the study of a defect (r2SCAN, against HSE06's band edges, with one trapped carrier's self-interaction removed) gives a gallium atom occupying a germanium lattice site in Ca2Ge7O16 (P-4b2) a dopant formation energy ΔEf at EF = E_VBM + Eg/2 of 1.07 eV.

the study of a defect (r2SCAN, against HSE06's band edges, with one trapped carrier's self-interaction removed) gives Ca on Pr's site in Pr3HoO6 (Ia-3) a dopant formation energy ΔEf at EF = E_VBM + Eg/2 of 0.37 eV.

the study of a defect (r2SCAN+rVV10, against HSE06's band edges, with one trapped carrier's self-interaction removed) gives a lithium atom occupying a magnesium lattice site in ordered Mg0.5Zn0.5Te (P-4m2) a dopant formation energy ΔEf at EF = E_VBM + Eg/2 of 0.06 eV.

the study of a defect (r2SCAN, against HSE06's band edges) gives an iridium atom occupying a platinum lattice site in PtN2 (Pa-3) a dopant formation energy ΔEf at EF = E_VBM + Eg/2 of -0.40 eV.

the study of a defect (r2SCAN, against HSE06's band edges, with one trapped carrier's self-interaction removed) predicts that Li on Zn's site in Zn3BeSe4 (P-43m) has a dopant formation energy ΔEf at EF = E_VBM + Eg/2 of -0.23 eV.

the study of a defect (r2SCAN, against HSE06's band edges) gives Zn on Ga's site in Ga4As3P (P-43m) a dopant formation energy ΔEf at EF = E_VBM + Eg/2 of -0.22 eV.

the study of a defect (r2SCAN, against HSE06's band edges) predicts that a beryllium atom occupying a boron lattice site in chalcopyrite CuBSe2 has a dopant formation energy ΔEf at EF = E_VBM + Eg/2 of -0.69 eV.

the study of a defect (r2SCAN, against HSE06's band edges) gives Li on Be's site in BeSiAsP (Cc) a dopant formation energy ΔEf at EF = E_VBM + Eg/2 of 0.98 eV.

the study of a defect (r2SCAN+rVV10, against HSE06's band edges) gives an antimony atom occupying a tellurium lattice site in HgBeTe2 (I-42d) a dopant formation energy ΔEf at EF = E_VBM + Eg/2 of 0.47 eV.

the study of a defect (r2SCAN+rVV10, against HSE06's band edges, with one trapped carrier's self-interaction removed) gives a lithium atom occupying a beryllium lattice site in CdBeTe2 (Pna21) a dopant formation energy ΔEf at EF = E_VBM + Eg/2 of -0.23 eV.

the study of a defect (r2SCAN, against HSE06's band edges) gives a beryllium atom occupying a boron lattice site in AgBSe2 (I-42d) a dopant formation energy ΔEf at EF = E_VBM + Eg/2 of -0.69 eV.

the study of a defect (r2SCAN, against HSE06's band edges, with one trapped carrier's self-interaction removed) gives a potassium atom occupying a calcium lattice site in CaO3 (Aea2) a dopant formation energy ΔEf at EF = E_VBM + Eg/2 of -0.42 eV.

the study of a defect (r2SCAN, against HSE06's band edges) predicts that a lithium atom occupying a beryllium lattice site in B3 BeTe has a dopant formation energy ΔEf at EF = E_VBM + Eg/2 of 0.10 eV.